* rock-salt RbF (Fm-3m), -1% uniaxial strain along [110]: DFT-PBEsol energy difference ΔE with respect to the unstrained lattice 0.221 meV atom⁻¹, σ_uniaxial (tensile > 0) -0.346 GPa
* monoclinic ordered Cu2ZnSi0.5Ge0.5Se3Te (Pm), +5.4% shear strain between [010] and [100]: DFT-PBEsol energy difference ΔE with respect to the unstrained lattice 6.447 meV atom⁻¹, shear stress 1.716 GPa
* trigonal ordered Si0.25Ge0.75 (P3m1), +1.5% biaxial strain in the (0001) plane: SCAN energy difference ΔE with respect to the unstrained lattice 5.952 meV atom⁻¹, direction-averaged in-plane stress σip (positive for tension) 2.808 GPa
* tetragonal Tl2VSCl5 (I4mm), +3% biaxial strain in the (001) plane, other dimensions held: PET-OMat-S (machine-learned potential) energy difference ΔE with respect to the unstrained lattice 3.421 meV atom⁻¹, direction-averaged in-plane stress σip (positive for tension) 0.581 GPa
* hexagonal Sc3CuSiS7 (P63), +1.12% shear strain between [1-100] and [11-20]: MACE-MPA-0+D3(BJ) (machine-learned potential) energy difference ΔE with respect to the unstrained lattice 0.274 meV atom⁻¹, shear stress 0.443 GPa
* orthorhombic ordered Sn0.2Ge0.4Si0.4 (Imm2), +1.5% uniaxial strain along [100]: GFN1-xTB (tight binding) energy difference ΔE with respect to the unstrained lattice 1.415 meV atom⁻¹, σ_uniaxial (tensile > 0) 1.167 GPa
* rhombohedral NaLi2Rh3S6 (R-3), +0.8% uniaxial strain along [0001]: SevenNet-l3i5 (machine-learned potential) energy difference ΔE with respect to the unstrained lattice 0.242 meV atom⁻¹, σ_uniaxial (tensile > 0) 0.562 GPa
* hexagonal KSrCO3F (P-6m2), -2% biaxial strain in the (0001) plane: DFT-PBEsol energy difference ΔE with respect to the unstrained lattice 5.878 meV atom⁻¹, direction-averaged in-plane stress σip (positive for tension) -2.760 GPa
* magnesium metasilicate post-perovskite, +2.4% uniaxial strain along [100], other dimensions held: rigid-ion Morse (force field) energy difference ΔE with respect to the unstrained lattice 7.505 meV atom⁻¹, σ_uniaxial (tensile > 0) 11.12 GPa
* rhombohedral Sn4Ge5Si5 (R3m), -2% biaxial strain in the (0001) plane: PET-OMat-S (machine-learned potential) energy difference ΔE with respect to the unstrained lattice 8.459 meV atom⁻¹, direction-averaged in-plane stress σip (positive for tension) -2.707 GPa
* monoclinic In6S7 (hexaindium heptasulfide) (P21/m), -1.5% biaxial strain in the (001) plane: DFT-PBEsol energy difference ΔE with respect to the unstrained lattice 2.895 meV atom⁻¹, direction-averaged in-plane stress σip (positive for tension) -1.373 GPa
* Ir3Co (I4/mmm), -1% uniaxial strain along [001]: MACE-MPA-0 (machine-learned potential) energy difference ΔE with respect to the unstrained lattice 1.790 meV atom⁻¹, σ_uniaxial (tensile > 0) -4.197 GPa
* trigonal CdZn5Se4Te2 (P31m), +0.8% biaxial strain in the (0001) plane: PET-MAD-S 1.6+D3(BJ) (machine-learned potential) energy difference ΔE with respect to the unstrained lattice 1.090 meV atom⁻¹, direction-averaged in-plane stress σip (positive for tension) 0.859 GPa
* trigonal InAl5P2As4 (P3m1), -1.5% biaxial strain in the (0001) plane: SevenNet-0 (machine-learned potential) energy difference ΔE with respect to the unstrained lattice 4.674 meV atom⁻¹, direction-averaged in-plane stress σip (positive for tension) -2.148 GPa
* Chevrel-phase Mo3S4, +3% shear strain between [11-20] and [0001]: non-SCC DFTB+LJ (tight binding) (remark: doubtful: it relaxed to a cell whose proportions differ from the given one's by over 8%) energy difference ΔE with respect to the unstrained lattice 5.656 meV atom⁻¹, shear stress 2.810 GPa
* orthorhombic UIrSi (Pnma), +1.5% biaxial strain in the (001) plane: MACE-MPA-0 (machine-learned potential) energy difference ΔE with respect to the unstrained lattice 3.535 meV atom⁻¹, direction-averaged in-plane stress σip (positive for tension) 2.013 GPa
* α-carbon tetrafluoride, +1.5% biaxial strain in the (001) plane, other dimensions held: rVV10 energy difference ΔE with respect to the unstrained lattice 0.336 meV atom⁻¹, direction-averaged in-plane stress σip (positive for tension) 0.275 GPa
* trigonal B5AlP5As (P3m1), +3% uniaxial strain along [11-20]: GFN1-xTB (tight binding) energy difference ΔE with respect to the unstrained lattice 9.177 meV atom⁻¹, σ_uniaxial (tensile > 0) 7.016 GPa
* CdHgSSe (Ima2), +3% biaxial strain in the (001) plane, other dimensions held: DFT-PBEsol energy difference ΔE with respect to the unstrained lattice 16.05 meV atom⁻¹, direction-averaged in-plane stress σip (positive for tension) 3.049 GPa
* cubic HfTa (Pm-3m), -2.25% biaxial strain in the (001) plane: hybrid DFT (HSE06) (remark: doubtful) energy difference ΔE with respect to the unstrained lattice -13.50 meV atom⁻¹
* orthorhombic LaTaN2O (Fmmm), +0.5% biaxial strain in the (100) plane: DFT (r2SCAN) energy difference ΔE with respect to the unstrained lattice 0.942 meV atom⁻¹, direction-averaged in-plane stress σip (positive for tension) 2.542 GPa
* Ni (Fm-3m), +0.75% uniaxial strain along [111]: MEAM (force field) energy difference ΔE with respect to the unstrained lattice 0.608 meV atom⁻¹, σ_uniaxial (tensile > 0) 2.371 GPa
* monoclinic ordered Ga0.5Al0.5N (Cm), +1.5% biaxial strain in the (100) plane: MACE-MPA-0 (machine-learned potential) energy difference ΔE with respect to the unstrained lattice 6.259 meV atom⁻¹, direction-averaged in-plane stress σip (positive for tension) 5.865 GPa
* triclinic C7H7ClO4 (P-1), +3% biaxial strain in the (010) plane: PET-OMat-S+D3(BJ) (machine-learned potential) energy difference ΔE with respect to the unstrained lattice 1.105 meV atom⁻¹, direction-averaged in-plane stress σip (positive for tension) 0.502 GPa